Computed values

Task: estimate the HISS result for the (10-10) surface of SnGe3 (R-3) (9.0 Å film).
Answer: calculated bandgap 0.0 eV

Q: What does EAM (force field) give for Ag3PdNi4 (Fmmm)?
A: The bulk modulus B is 133 GPa.

Q: What does OFR2 give for substitutional cadmium on the yttrium site in M'-TaYO4 (P2/c) (sublattice concentration 1/4)?
A: The total spin moment per cell is 1 μB and the largest single-site spin moment (m_max) is 0.137 μB.

Task: estimate the r2SCAN+SOC result for the Ga3PtSc2YGe2 (010) surface (Amm2) (17.8 Å thick layer).
Answer: work function φ 3.4 eV

Q: What does r2SCAN+SOC give for substitutional niobium on the titanium site in VTi (P4/nmm) (sublattice concentration 1/16)?
A: The substitution energy E_sub is -0.1 eV.

Task: estimate the r2SCAN meta-GGA result for Ru2NaKO6 (C2/c) (remark: not the ground state; without LO-TO splitting).
Answer: highest Γ-point phonon frequency 901 cm-1

Q: What does PET-MAD-S 1.6 (machine-learned potential) give for AlFrPo2 (C2/c) (remark: doubtful: it relaxed to a cell whose proportions differ from the given one's by over 8%)?
A: The volume is 47 Å^3/atom.

Task: estimate the PBEsol+DMFT result for substitutional molybdenum on the iron site (next to 4 Fe and 4 Si) in gupeiite (Fe3Si) (with 4.17% molybdenum).
Answer: largest lasting magnetic moment of any d shell in the paramagnetic regime 2.299 μB and largest instantaneous d-shell magnetic moment 2.577 μB